Simulation summary

Compound, Case, Theory, Remark, Bond dissociation energy at 0 K [eV]
bond scission in a free SnCl3(OH) molecule to form SnCl3 and OH, -, ωB97M-V//ωB97X-D3(BJ), not checked against measurements, 3.59
gas-phase CF3OCHF2 fragmenting into CHF2OCF2 and atomic fluorine, parent molecule: difluoromethyl trifluoromethyl ether, PBE0-D3(BJ)//ωB97X-D3(BJ), not checked against measurements, 5.27
bond scission in a free Co(CO)(NO)(OH2) molecule to form Co(NO)(OH2) and CO, -, ωB97M-V//ωB97X-D3(BJ), "not checked against measurements; unsure, as CCSD(T) disagrees; spin-contaminated", 1.22
gas-phase HfFCl fragmenting into HfCl and atomic fluorine, -, r2SCAN-D4//ωB97X-D3(BJ), not checked against measurements, 6.99
bond scission in a free SiH3(NSi2H6) molecule to form SiH3 and NSi2H6, -, CCSD(T)//ωB97X-D3(BJ), not checked against measurements, 4.70
gas-phase dissociation InMe(OSiMe3) → In(OSiMe3) + CH3, -, ωB97M-V//ωB97X-D3(BJ), not checked against measurements, 0.57
the gas-phase dissociation CoF(CO) → Co(CO) + F, -, PBE0-D3(BJ)//ωB97X-D3(BJ), not checked against measurements, 5.49
gas-phase HfF4(PH3) fragmenting into HfF3(PH3) and atomic fluorine, -, B2GP-PLYP-D3(BJ)//ωB97X-D3(BJ), not checked against measurements, 7.00
gas-phase dissociation ZrCl3(StBu) → ZrCl3 + StBu, -, PBE0-D3(BJ)//ωB97X-D3(BJ), not checked against measurements, 3.62
gas-phase dissociation SiMeCl2 → SiCl2 + CH3, -, CCSD(T)//ωB97X-D3(BJ), not checked against measurements, 1.99
gas-phase dissociation B(OiPr)3 → B(OiPr)2 + OiPr, -, PBE0-D3(BJ)//ωB97X-D3(BJ), not checked against measurements, 5.58
reaction YCl(g) → Y(g) + Cl(g), -, PBE0-D3(BJ)//ωB97X-D3(BJ), not checked against measurements; an atom's spin-orbit lowering may be too small, 5.12
gas-phase dissociation Si(NEtMe)(OMe)3 → Si(NEtMe)(OMe)2 + OCH3, -, r2SCAN-D4//ωB97X-D3(BJ), not checked against measurements, 4.88
gas-phase BH3(CO) fragmenting into BH2(CO) and atomic hydrogen, -, PBE0-D3(BJ)//ωB97X-D3(BJ), not checked against measurements, 3.17
gas-phase dissociation InMe3(NMe3) → InMe2(NMe3) + CH3, -, r2SCAN-D4//ωB97X-D3(BJ), not checked against measurements, 2.55
bond scission in a free TiCl3(OH) molecule to form TiCl3 and OH, -, B2GP-PLYP-D3(BJ)//ωB97X-D3(BJ), not checked against measurements, 4.51
the gas-phase dissociation GaCl(AsH3) → Ga(AsH3) + Cl, -, CCSD(T)//ωB97X-D3(BJ), not checked against measurements, 4.69
bond scission in a free Pt(CO)2(NH3) molecule to form Pt(CO)2 and NH3, -, B2GP-PLYP-D3(BJ)//ωB97X-D3(BJ), not checked against measurements, 0.50
gas-phase VOF3 fragmenting into VF3 and atomic oxygen, -, ωB97M-V//ωB97X-D3(BJ), "not checked against measurements; unsure, as CCSD(T) disagrees", 5.18
the gas-phase dissociation SiCl2(NMe3) → SiCl2 + NMe3, -, PBE0-D3(BJ)//ωB97X-D3(BJ), not checked against measurements, 1.21
gas-phase GaClI2 fragmenting into GaClI and atomic iodine, -, ωB97M-V//ωB97X-D3(BJ), not checked against measurements, 2.73
gas-phase dissociation CF3COMe → CF3 + CH3CO, "parent molecule: 1,1,1-trifluoroacetone", r2SCAN-D4//ωB97X-D3(BJ), not checked against measurements, 3.32
the gas-phase dissociation MgH(vinyl) → Mg(vinyl) + H, -, CCSD(T)//ωB97X-D3(BJ), not checked against measurements, 2.99
the gas-phase dissociation TiCl(OMe)2 → Ti(OMe)2 + Cl, -, CCSD(T)//ωB97X-D3(BJ), not checked against measurements, 5.00
gas-phase ZrH2Cl2 fragmenting into ZrH2Cl and atomic chlorine, -, B2GP-PLYP-D3(BJ)//ωB97X-D3(BJ), not checked against measurements; a structure keeps a stray imaginary mode, 5.24
gas-phase MoF4Cl2 fragmenting into MoF3Cl2 and atomic fluorine, -, B2GP-PLYP-D3(BJ)//ωB97X-D3(BJ), not checked against measurements, 3.34
the gas-phase dissociation Fe(allyl) → Fe + allyl, -, B2GP-PLYP-D3(BJ)//ωB97X-D3(BJ), not checked against measurements; a ground state's spin is unsure, 1.12
gas-phase MoH(CO)4 fragmenting into Mo(CO)4 and atomic hydrogen, -, PBE0-D3(BJ)//ωB97X-D3(BJ), not checked against measurements, 1.64
gas-phase HfCl4(AsH3) fragmenting into HfCl3(AsH3) and atomic chlorine, -, ωB97M-V//ωB97X-D3(BJ), not checked against measurements, 5.12
gas-phase dissociation HfCp(NH2)3 → Hf(NH2)3 + Cp, -, PBE0-D3(BJ)//ωB97X-D3(BJ), not checked against measurements, 4.20
gas-phase CF3SO3H fragmenting into CF2SO2OH and atomic fluorine, parent molecule: trifluoromethanesulfonic acid, ωB97M-V//ωB97X-D3(BJ), not checked against measurements, 5.25
gas-phase BeCl2 fragmenting into BeCl and atomic chlorine, -, r2SCAN-D4//ωB97X-D3(BJ), not checked against measurements, 5.44